Simulation summary

| compound | symmetry | case | functional | remark | result |
|---|---|---|---|---|---|
| amorphous phase of In-Ga-Zn-O with 5:1:3 cation stoichiometry | - | In atom (neighbours O at 2.05, 2.08, 2.11, 2.17 and 2.26 Å; nearest metal Zn at 3.23 Å; 4.68 Å from the defect) at an O vacancy (charge +1; the missing O was bonded to 1 In, 1 Ga and 1 Zn; nearest metals Ga at 1.6 Å, Zn at 1.7 Å, In at 2.3 Å, Zn at 3.4 Å and In at 3.5 Å) | HSE06 on r2SCAN geometries | not checked against measurements; a learned potential made the glass; it may ionize in a larger cell; this method's Ga and In couplings were 30 to 70% too small in two measured radicals; the isotropic part lacks core polarization; this form is never the stable one in HSE06 | ¹¹⁵In isotropic hyperfine coupling constant 103 MHz; smallest-magnitude eigenvalue of the In-115 hyperfine matrix 97.0 MHz; ¹¹⁵In A-tensor principal value (middle by absolute value) 98.0 MHz; largest-magnitude principal value of the ¹¹⁵In hyperfine tensor 112 MHz |
| clean Mo(110) vs. AlN(0001) with 75% of the top-layer Al atoms capped by NH2 and the other 25% by NH3 | - | initial uptake of MoCl5 after the inhibitor acetylacetone (enol) (100 Pa; a layer with a one-molecule gap in each cell wherever it stays), at 10 Pa precursor | transition-state theory on r2SCAN+rVV10 (no better than guessing on published processes) | this method missed its lab check on sticking probabilities; first steps on ideal surfaces, not a film's selectivity; this approach missed its lab check on selectivity; uptake on AlN may be too low; uptake on Mo(110) may be too high | orders of magnitude by which uptake on Mo(110) is faster than on AlN at 250 °C 3.2; orders of magnitude by which uptake on Mo(110) is faster than on AlN at 400 °C 3.6; orders of magnitude by which uptake on Mo(110) is faster than on AlN at 550 °C 3.8 |
| perovskite SrTiO3 with 4 Sr replaced by Ca in a supercell of 8 formula units | - | single quasirandom Pm structure, (001) thin film at a biaxial misfit strain of +3%, pseudocubic lattice parameters a ≤ b | DFT-LDA | not checked against measurements; for one orientation of the dopants | lattice constant a 3.937 Å; cell parameter along the b axis 3.937 Å; c 3.728 Å; volume per formula unit 57.79 Å3 |
| initially bare monoclinic HfO2(-111), after replacing 5.3 O per nm² by 2 F each | - | reaction O(surface) + F2(g) → 2 F(surface) + 1/2 O2(g), 1.31 nm² cell | rev-vdW-DF2//r2SCAN+rVV10 | not checked against measurements | mean reaction energy between zero coverage and this coverage -4.77 eV |
| clean Si0.5Ge0.5(001)-2×1, strained to the lattice of Si (−2.0%) | - | reaction AsH3(g) → AsH2* + H* (dissociative adsorption) at the two atoms of one dimer (bare Si and bare Si), 2.36 nm² cell | transition-state theory on RPBE//r2SCAN+rVV10 | r2SCAN+rVV10 missed its lab check on barriers; one random arrangement of the alloy | log10 of the gas-surface reaction rate in s⁻¹ per free site at a reactant gas pressure of 1 Torr and 400 °C 0.1; log10 of the gas-surface reaction rate in s⁻¹ per free site at a reactant gas pressure of 1 Torr and 600 °C 0.7; log10 of the gas-surface reaction rate in s⁻¹ per free site at a reactant gas pressure of 1 Torr and 800 °C 1.1; log10 of the gas-surface reaction rate in s⁻¹ per free site at a reactant gas pressure of 1 Torr and 1000 °C 1.4; log10 of the rate coefficient in s⁻¹ for crossing the barrier out of the adsorbed state at 400 °C 7.8; log10 of the rate coefficient in s⁻¹ for crossing the barrier out of the adsorbed state at 600 °C 8.9 |
| single Ir atom adsorbed on the Ti(0001) surface at a biaxial tensile strain of 1.5% | - | - | GGA-PBEsol | - | shortest interatomic distance to Ti at the equilibrium adsorption site (lowest in energy) 2.37 Å; adsorption height at the most stable site, measured from the clean surface's topmost atom 1.62 Å; absolute Hirshfeld spin moment of the adatom at its most stable site 0.00 μ_B |
| Si(OH)2F-H + H2O2 reaction (Si–H oxidation, aqueous) | - | multistep oxidation in 1 M etchant with 3 extra explicit solvent waters | r2SCAN-D4/SMD//B3LYP-D4 | this method missed its lab check | complexation free energy at 25 °C (reactant complex minus separated reactants) 10.3 kJ/mol; ΔG_TS1 vs. isolated reactants (Si–O bond making plus 2 H transfers, T = 25 °C) 55.8 kJ/mol; ΔG(separated reactants → intermediate adduct) at 25 °C 41.3 kJ/mol; Gibbs energy of the second transition state relative to the separated reactants (H-O forms, Si-H breaks, O-O breaks and 2 H transfers, 25 °C) 60.5 kJ/mol; Gibbs energy ΔG of the post-reactive complex relative to the reactants at infinite separation (25 °C) -440.6 kJ/mol |
| (2×2)-O_fcc/Ir(111) at θ_O = 0.25 | - | surface Ir atom (bonded to 9 Ir, and to Cl of the adsorbate; 1.2 Å below the adsorbate-free surface's top heavy atom; one of 2 alike) beside intact adsorbed BCl3, θ = 0.98 nm⁻² | RPBE ΔSCF on r2SCAN+rVV10 geometries | its lab check passed, but had no case like this; partly dissociated, with a bond stretched by over 18%; a bond of the surface opens | Ir 4f7/2 core-level binding energy relative to EF (calibrated against one experimental peak) 60.51 eV; Ir 4f7/2 relative binding energy (substrate line set to zero) -0.30 eV |
| extra Cu atom in porous OSG (SiCOH) with CH3:Si = 2:3 | - | net charge 0, mean of per-cell minimum-energy sites | r2SCAN+rVV10 on r2SCAN geometries | not checked against measurements; the glass is a bond-switching model | heat of solution relative to bulk Cu 3.53 eV; dissolution energy with respect to a free Cu atom -0.61 eV |
| CH3C(O)NCH2 adsorbed on Ni(111) | - | - | rev-vdW-DF2 | - | closest C(ads)–Ni(surf) contact 1.95 Å; closest N(ads)–Ni(surf) contact 1.99 Å; closest O(ads)–Ni(surf) contact 1.98 Å; longest carbon-nitrogen bond length in the adsorbate 1.45 Å; length of the C–C bond in the adsorbed state 1.50 Å; C-O bond length of the adsorbed species 1.26 Å |
| gas-phase ion-pair formation e⁻ + Si(NHSiMe3) → Si⁻ + NHSiMe3⁺ (rearranged) + e⁻ | - | - | ωB97M-V//ωB97X-D3(BJ) | not checked against measurements | reaction threshold energy from thermochemistry at 0 K 8.94 eV |
| nitrogen-on-oxygen substitutional defect in InGaZnO4 (amorphous) | - | O site originally coordinated by Ga (1.82 Å), Zn (2.01 Å) and In (2.11 Å), EF at the CBM, referenced to ½N2 and ½O2 | DD-PBE0 | a learned potential made the glass; not checked against measurements, and a related check on crystals missed; a single hole may be bound too weakly; one site in one model | formation energy at charge 0 4.69 eV |
| amorphous phase of In-Ga-Zn-O with 3:1:2 cation stoichiometry | - | O atom (neighbours Ga at 1.89 Å (which has 4 O), Zn at 2.00 Å (3 O), In at 2.20 Å (6 O), In at 2.41 Å (6 O); 2.61 Å from the defect) at an O vacancy holding one H (charge +1; as H on metal; the missing O was bonded to 3 In and 1 Zn; nearest metals Zn at 1.7 Å, In at 2.2 Å, In at 2.5 Å, In at 2.6 Å and In at 3.4 Å) | r2SCAN ΔSCF | not checked against measurements; a learned potential made the glass; includes a lasting rearrangement of the glass; without the cell's charged background, about 0.2 eV higher per unit of positive charge | O 1s XPS binding energy shift vs. the mean over O atoms in the defect-free film 0.37 eV |
| bare W(110) surface relative to amorphous SiO2 with 4.1 OH nm⁻² | - | initial uptake of bis(cyclopentadienyl)dimethylhafnium after the inhibitor acetylacetone (enol) (100 Pa; a full layer wherever it stays), at 10 Pa precursor | transition-state theory on optB88-vdW//r2SCAN+rVV10 (no better than guessing on published processes) | r2SCAN+rVV10 missed its lab check on sticking probabilities; first steps on ideal surfaces, not a film's selectivity; one patch of a glass that a learned potential made; the slab has a lower form; this approach missed its lab check on selectivity; uptake on W(110) is rough | orders of magnitude by which uptake on W(110) is faster than on SiO2 at 150 °C -24.8; orders of magnitude by which uptake on W(110) is faster than on SiO2 at 250 °C -21.6; orders of magnitude by which uptake on W(110) is faster than on SiO2 at 350 °C -19.6 |
| tantalum nitride | P-62m | Cl bound to the Ta vacancy, energetically most favorable Ta site | r2SCAN meta-GGA | not checked against measurements; the small cell strains the interstitial, raising its energy; includes the vacancy's move to another kind of site | log₁₀ cv for 50% Cl trapping at 100 °C (cv in vacancies per host atom) -49.7; log₁₀ cv for 50% Cl trapping at 400 °C (cv in vacancies per host atom) -27.6; log₁₀ cv for 50% Cl trapping at 800 °C (cv in vacancies per host atom) -17.4 |
| third transition state in the aqueous cleavage of the Si-Si bond of SiH3-SiH3 (a cluster model of silicon) by HF2⁻ | - | 3 further explicit waters, etchant at 1 mol/L, associative path; at this point: Si-F forms and H transfer | ωB97M-V/SMD//B3LYP-D4 | - | intrinsic atomic orbital partial charge on the central silicon atom 1.07 e; IAO charge q(Si) of the leaving atom -0.30 e; Wiberg bond order of the Si–F bond being formed 0.14 |